DFT results

| Formula | Symmetry | Case | Functional | Remark | Result |
|---|---|---|---|---|---|
| monoclinic Sc₆Sb₅Te | C2/m | - | PET-MAD-S 1.6 (machine-learned potential) | - | ΔE_f -1.2 eV per atom |
| NbRhPtPd | I-4m2 | - | r²SCAN | - | ΔE_f -0.6 eV per atom |
| MgIr₄ intermetallic | - | (110)-oriented film, parent-cubic {210} orientation, thickness of about 13 Å, with replacement of the outermost iridium by platinum | HSE | - | vacuum work function 5.2 eV |
| monoclinic Si | P2₁/m | (100) face, slab thickness 14.2 Å, H-passivated | r²SCAN | doubtful: the cell isn't fully relaxed | CBM depth below vacuum 4.0 eV |
| rhombohedral Mg₂Pd₄AuBi intermetallic | R3̄m | (112̄0) face, 6.8 Å thick film | HSE | - | vacuum work function 4.5 eV |
| tetragonal HfPd₄In₃ intermetallic | I4/mmm | (100) face, 4.6 Å thick film | HSE | - | vacuum work function 4.5 eV |
| half-Heusler TiPtGe | F4̄3m | substitutional Mo on the Ge site (MoGe), 1 out of 8 | optB88-vdW | - | total magnetization of the cell 2 μB; maximum site-projected spin moment 0.989 μB |
| IrCuAl2 | Fm-3m | - | r²SCAN | - | average DOS within approximately ±0.4 eV of the Fermi level 0.360 states/eV per atom |
| ZrNbMoIr | F-43m | neutral Zr-on-Ir antisite, 32-atom cell | HLE17 | - | average DOS within approximately ±0.4 eV of the Fermi level 0.624 states/eV per atom |
| CoAlSi | F-43m | - | r²SCAN | - | average DOS within approximately ±0.4 eV of the Fermi level 0.636 states/eV per atom |
| monoclinic TiTaCo₂Al₂ intermetallic | Pm | - | r²SCAN | - | average DOS within approximately ±0.4 eV of the Fermi level 0.614 states/eV per atom |
| trigonal Ga₅AlN₅As | P3 | - | PET-OMat-S (machine-learned potential) | - | C44 72.84 GPa; polycrystalline Poisson's ratio ν (Hill average) 0.246; theoretical Vickers hardness (H_v, empirical model) 12.85 GPa |